Calculations on B2NAs (P-4m2, No. 115) (+0.5% equibiaxial strain in (110)) with GFN1-xTB (tight binding) yield a lowest Γ-point phonon frequency excluding acoustic modes (imaginary reported as negative) of 309.1 cm⁻¹.

With PBE, we obtain for Sn2Zn2P3As (C2, No. 5) a heat of formation of -0.20 eV per atom.

With PBE, we obtain for ZrSiC2 (P6_3mc, No. 186) an electron effective mass of 0.48 m0.

Calculations on ZrSi3O8 (Cmmm, No. 65) with HSEsol yield a calculated VBM–CBM gap of 4.74 eV.